{"formula": "GaN", "case": "substitutional In on the Ga site adjacent to substitutional Li on the Ga site, charge -1, spin 1/2, about Cs symmetry, nucleus: Li with 4 N at 1.95 to 2.36 Å, part of the defect, 2.36 Å from the atom with the most spin", "xc": "DFT-HSE06", "principal ⁷Li hyperfine value (smallest in size) [MHz]": -1.45, "principal ⁷Li hyperfine value (middle in size) [MHz]": -9.43, "principal ⁷Li hyperfine value (largest in size) [MHz]": -9.85}